{"compound": "atomic C adsorbed on Rh(211) precovered with 5.6 C per nm²", "system": "1.07 nm² cell", "method": "rev-vdW-DF2", "remark": "the layer has a lower arrangement that the search missed", "d(C_ads–Rh_surf), shortest [Å]": 1.95}